Calculated properties

compound	space group	theory	result
TlGeAsTe3	P2_1/m	r²SCAN+rVV10	atomic volume 30 A^3/atom
Sc(BH4)3	Fm-3c	r2SCAN meta-GGA	energy offset between the first and second valence bands 0.00 eV
C2H2N4O3	P2_1/c	r²SCAN+rVV10	11 component of the elastic stiffness tensor in Voigt notation 70.4 GPa; 12 component of the elastic stiffness tensor in Voigt notation 16.7 GPa; 13 component of the elastic stiffness tensor in Voigt notation 7.2 GPa; 22 component of the elastic stiffness tensor in Voigt notation 23.7 GPa; 23 component of the elastic stiffness tensor in Voigt notation 19.4 GPa; 33 component of the elastic stiffness tensor in Voigt notation 28.0 GPa
C32H20Co2N2O8	C2/m	r²SCAN+rVV10	C 2p orbital occupancy per atom 2.6; normalized first moment of the occupied C 2p projected density of states about the VBM -5.83 eV; O 2p orbital occupancy per atom 4.6; normalized first moment of the occupied O 2p projected density of states about the VBM -5.14 eV
TaCoAu2 intermetallic	P4mm	r2SCAN meta-GGA	unsigned on-site spin magnetic moment (Co, w/ SOC) 1.79 μ_B
SrLa3VO8 (strontium lanthanum vanadium oxide)	Cmcm	r2SCAN meta-GGA	electron effective mass 5.20 m_e
Ba3SnO4 (barium tin oxide)	Pmn2_1	r2SCAN meta-GGA	hydrostatic pressure coefficient of the energy gap -55.8 meV/GPa; computed change in band gap per unit volumetric strain 3.24 eV; computed logarithmic volume derivative of the minimum direct bandgap 1.14 eV; bulk modulus 58.1 GPa
Ti3V intermetallic	Fm-3m	r2SCAN meta-GGA	electronic density of states at the Fermi level N(E_F) 0.90 per eV per atom